Compound, Case, Functional, Dipole moment [D], Mean static electronic polarizability [Å³]
gaseous CCl4, name: carbon tetrachloride, ωB97M-V without VV10//ωB97X-D3(BJ), 0.00, 10.4